Computed values

AM05 run on ordered LiCl0.5Br0.5 (P-4m2), P = 0.5 GPa finished: calculated band gap = 5.33 eV
SevenNet-0 (machine-learned potential) run on Zr2Ag3 (I4/mmm) finished: elastic constant C11 = 96.68 GPa, elastic constant C12 = 111.1 GPa, elastic constant C13 = 93.26 GPa, elastic constant C33 = 116.0 GPa, elastic constant C44 = 36.07 GPa
PET-OMat-S (machine-learned potential) run on Tl2Se (P-3m1) (remark: without LO-TO splitting) finished: top optical phonon = 106 cm-1
DFT-r2SCAN run on KLaSeTe (R3m) finished: hole mass (harmonic mean over directions) = 0.629 m_e
DFT (LDA) run on ordered Rb0.6Na0.2Li0.2I (Imm2) finished: volume = 36.3 Å³/atom
DFT-r2SCAN run on MnRh2Sn (I4/mmm) finished: net moment = 0.00 μB/atom; vs expt.: MnRh2Sn (L2_1, Fm-3m): saturation moment per atom 0.775 μB
HSE06+D3(BJ) run on CsTaOBrCl3 (P1) finished: calculated smallest direct gap = 3.839 eV
DFT-r2SCAN run on ordered Sn0.75Ge0.25S2 (P1) (remark: doubtful) finished: hole mass (harmonic mean over directions) = 1.116 m_e